When gaseous OSiMe3⁺ (rearranged, cation of: trimethylsiloxyl radical) is calculated with ωB97M-V//ωB97X-D3(BJ), the ground-state spin multiplicity (2S + 1) is 1.

We ran DFT (r2SCAN) on an O vacancy near the interface of amorphous SiO2 on amorphous InGaZnO4 (model 2) (6.6 Å into the amorphous InGaZnO4 from interface 1) (remark: one site in one model; a metastable level in HSE06; the glass itself may hold the carrier; the same calculation in HSE06 missed its lab check) and found that its (+1/0) charge transition level above the VBM of amorphous InGaZnO₄ is 1.12 eV.

We ran r²SCAN with HSE06 band edges on C on F's site in alpha-AlF3 (R-3c) (remark: a charge may not be stable; an unsure finite-size correction; the host's gap may be too narrow) and found that its transition level ε(-2/-3) measured from the VBM is 10.34 eV and its transition level ε(-2/-3) measured down from the CBM is 0.17 eV.

When the gas-phase dissociative electron attachment e⁻ + InH2(NMe2) → InH2⁻ + NMe2 is calculated with ωB97M-V//ωB97X-D3(BJ) (remark: not checked against measurements), the thermochemical threshold Eth(0 K) is 1.34 eV.

We ran DFT (r2SCAN) on an O atom (bonded to 1 In, 1 Ga and 2 Zn; 3.45 Å from the defect) at an O vacancy (charge 0; the missing O was bonded to 2 In and 1 Ga; nearest metals In at 1.9 Å, In at 2.0 Å, Ga at 2.9 Å, Zn at 3.9 Å and Zn at 4.0 Å) in amorphous InGaZnO4 of low density (5.53 g/cm³) (remark: such values missed their lab check; a learned potential made the glass) and found that its ¹⁷O C_Q is -3.07 MHz and its asymmetry ηQ of the quadrupole coupling tensor is 0.63.

We ran RPBE//r²SCAN+rVV10 on the reaction SiH3* + H* → SiH2* + H2(g) (elimination from an adsorbed fragment; the group's H leaves with the other site's H) at the two atoms of one dimer (Si-SiH3 and Si-H) on otherwise H-covered Si(001)-2×1 (2.36 nm² cell) (remark: not checked against measurements; the path's product lies well above the lowest) and found that its reverse barrier from the adsorbed products is 0.09 eV.

When the reaction Si-CH3 + HF → Si-F + CH4 of one molecule with one Si-CH3 bond in non-crystalline SiCN hydrogenated to 39 at.% H (cell formula Si₃₆N₂₂C₂₈H₅₄) (at one 1.87 Å bond picked for a low transition state, with the attacked Si bonded to 2 N and 2 C, and the leaving C to 3 H and 1 Si at angles of 110°, 111° and 113° to the bond) is calculated with transition-state theory on r²SCAN+rVV10 (remark: not checked against measurements; the glass is a bond-switching model; other bonds change too; no tunnelling or back reaction), the log₁₀ A (pre-exponential factor A in s⁻¹, with zero-point correction, 25 °C) is 12.9, the log10 of the rate constant in s⁻¹ from the pre-reaction complex at 400 °C is -0.9, the log10 per-bond rate (s⁻¹, equilibrated with 1 bar of gas, 400 °C) is -2.5, the log₁₀ A (pre-exponential factor A in s⁻¹, with zero-point correction, 400 °C) is 12.4, the log10 of the rate constant in s⁻¹ from the pre-reaction complex at 900 °C is 4.6 and the log10 per-bond rate (s⁻¹, equilibrated with 1 bar of gas, 900 °C) is 0.8.

When the gas-phase ion-pair formation e⁻ + SnH2(OH) → SnH2⁺ (as loosely held pieces) + OH⁻ + e⁻ is calculated with ωB97M-V//ωB97X-D3(BJ) (remark: not checked against measurements), the thermochemical threshold Eth(0 K) is 8.73 eV.

When the reaction BH3(g) → BH2* + H* (dissociative adsorption; BH2 goes to the Ge atom and H to the Si atom) at two bonded surface atoms (bare Si and bare Ge) on otherwise H-terminated Si(110) (1.25 nm² cell) is calculated with HSE06-D3(BJ)//r²SCAN+rVV10 (remark: not checked against measurements), the adsorption energy of the reactant before it reacts (negative values mean binding) is -1.62 eV and the reaction energy relative to the separated reactants is -1.88 eV.

When the metal with the most spin at an O vacancy (charge +1) in amorphous In-Ga-Zn oxide (In:Ga:Zn = 1:3:2) is calculated with HSE06 on r²SCAN geometries (remark: not checked against measurements; a learned potential made the glass; this method's Ga and In couplings were 30 to 70% too small in two measured radicals; the isotropic part lacks core polarization; such forms are almost never the stable ones; some sites may ionize in a larger cell), the isotropic ¹¹⁵In hyperfine coupling (mean over 10 sites where that is In) is 3609 MHz, the ¹¹⁵In isotropic hyperfine parameter a_iso (lower end of the range over 10 sites where that metal is In) is 2573 MHz, the isotropic part of the ¹¹⁵In hyperfine tensor (highest across 10 sites where the atom concerned is In) is 5333 MHz, the scatter (1σ) of the isotropic ¹¹⁵In hyperfine coupling (over 10 sites where that is In) is 897 MHz, the isotropic ¹¹⁵In hyperfine coupling (mean over the 5 sites where it's bonded to 4 O) is 4067 MHz and the isotropic ¹¹⁵In hyperfine coupling (mean over the 4 sites where it's bonded to 5 O) is 3144 MHz.

When an O atom (bonded to 3 In and 1 Zn; 3.62 Å from the defect) at interstitial H (charge -1; as H on metal; nearest metals Ga at 1.6 Å, Zn at 2.4 Å, In at 2.7 Å, In at 3.3 Å and In at 3.3 Å) in amorphous In-Ga-Zn oxide (In:Ga:Zn = 2:1:1) is calculated with LAK on r²SCAN geometries (remark: such values missed their lab check; a learned potential made the glass; usually not the lowest form at this charge), the ¹⁷O C_Q is -2.77 MHz.

When the reaction Ru(EtCp)(dmpd)* + O* → Ru(CH3C(CH2)CHC(CH2)CH2)(EtCp)* + OH* on Ru(10-15) (dmpd: 2,4-dimethylpentadienyl) is calculated with harmonic transition-state theory on optB88-vdW//rev-vdW-DF2 (remark: the same calculation in rev-vdW-DF2 missed its lab check on barriers; the barrier may be too low, as DFT didn't follow the whole path; the barrier may be far too high, as the path may not begin at the reactant's lowest pose), the common logarithm of the rate constant of the forward reaction in s⁻¹ per site, at 200 °C and unit coverages is -10.9, the common logarithm of the rate constant of the forward reaction in s⁻¹ per site, at 300 °C and unit coverages is -7.0, the common logarithm of the rate constant of the forward reaction in s⁻¹ per site, at 400 °C and unit coverages is -4.2 and the log10 of the reverse rate constant in s⁻¹ at 300 °C, per site at unit coverages is -15.0.